DFT results

## half-Heusler TiPtSn(100) surface, a half-occupied layer of Pt termination above TiSn, from the bulk band edges
r2SCAN results
CBM depth below vacuum: 3.73 eV

## melilite-type Y2Be2GeO7(100) surface, O termination above Y, from the bulk band edges
HSE06 results
CBM depth below vacuum: 0.78 eV

## monoclinic C6H8Cl2O4Pb2(010) surface (P2_1/c), Cl termination above Pb, from the bulk band edges
HSE06 results
CBM depth below vacuum: 2.94 eV

## rhombohedral Ba3Ho4O9(10-11) surface (R32), O termination above O and Ba, from the bulk band edges
r2SCAN results
remark: 4f levels left out
CBM depth below vacuum: 0.95 eV

## orthorhombic CuGa2O(SeO3)3(001) surface (Pmna), O termination above Se, from the bulk band edges
r2SCAN results
CBM depth below vacuum: 4.86 eV

## monoclinic Ba2MgSi2O7(010) surface (C2/c), 2 Ba termination above 2 O, from the bulk band edges
HSE06 results
CBM depth below vacuum: -1.34 eV

## CuNi3O4 (Cmmm), (010) surface, ending in O over 2 Ni, from the bulk band edges
HSE06 results
CBM depth below vacuum: 2.88 eV

## monoclinic Ba3Bi2(PO4)4(100) surface (C2/c), a half-occupied layer of Ba termination above O, from the bulk band edges
HSE06 results
CBM depth below vacuum: 0.13 eV

## tetragonal Ba3In2O6(001) surface (I4/mmm), O termination above Ba, from the bulk band edges
r2SCAN results
CBM depth below vacuum: 3.06 eV

## BiCr3(BO3)4 (R32), (11-23) surface, ending in O (out of BO) over half a plane of O and Cr, from the bulk band edges
r2SCAN+U results
CBM depth below vacuum: 2.82 eV

## UO2(IO3)2 (P21/c), (011) surface, ending in I over O, from the bulk band edges
HSE06 results
CBM depth below vacuum: 3.69 eV

## K3NdV2O8 (P21/m), (100) surface, ending in half a plane of K over O, from the bulk band edges
r2SCAN results
remark: 4f levels left out
CBM depth below vacuum: 1.07 eV

## orthorhombic CsTmZnTe3(010) surface (Cmcm), a half-occupied layer of Cs termination above a half-occupied layer of Cs and 2 Te, from the bulk band edges
r2SCAN+rVV10 results
remark: 4f levels left out
CBM depth below vacuum: 0.86 eV

## Cu2ZrF8 (I222), (013) surface, ending in F over F and F, from the bulk band edges
HSE06 results
CBM depth below vacuum: 5.32 eV

## monoclinic Na2CrO4·4H2O(011) surface (P2_1/c), H termination above a half-occupied layer of O, a half-occupied layer of O, H, NaH2 and OH2, from the bulk band edges
r2SCAN results
CBM depth below vacuum: 3.72 eV

## triclinic CaLaFeSbO6(1-11) surface (P1), a half-occupied layer of O termination above O, from the bulk band edges
r2SCAN+U results
CBM depth below vacuum: 2.11 eV

## orthorhombic NH4NaSO4·2H2O(100) surface (P2_12_12_1), O (out of NaO) termination above a half-occupied layer of H, Na (out of NaO), O, NH3SO, H2O3, 2 H, 2 H, H2O3, NH3SO, O, NaO, 2 H, NaO and O, from the bulk band edges
r2SCAN+rVV10 results
CBM depth below vacuum: 1.16 eV

## Ag2HgGeTeS3 (Cm), (110) surface, ending in half a plane of Hg over S, from the bulk band edges
r2SCAN+rVV10 results
CBM depth below vacuum: 5.07 eV

## natrolite (Na2Al2Si3O10·2H2O), (100) face, a half-occupied layer of O termination above SiOH, a half-occupied layer of O and O, from the bulk band edges
r2SCAN results
CBM depth below vacuum: 2.11 eV

## orthorhombic Rb3AuPb4(110) surface (Pmmn), a half-occupied layer of Rb termination above Rb and Pb, from the bulk band edges
r2SCAN results
CBM depth below vacuum: 1.80 eV

## orthorhombic RbCdZrF7(010) surface (Cmcm), a half-occupied layer of Rb termination above F, from the bulk band edges
r2SCAN results
CBM depth below vacuum: 1.18 eV

## Cd4Te3S (Pmm2), (010) surface, ending in CdS over CdTe, from the bulk band edges
r2SCAN+rVV10 results
CBM depth below vacuum: 4.53 eV

## Sr3Te2S (P-3m1), (10-11) surface, ending in half a plane of Sr over Te, Sr and S, from the bulk band edges
HSE06 results
CBM depth below vacuum: 2.00 eV

## tokyoite (Ba2MnV2O8(OH)), (10-1) face, 2 O (out of BaO2) termination above Ba (out of BaO2) and 2 V, from the bulk band edges
r2SCAN+U results
CBM depth below vacuum: 4.22 eV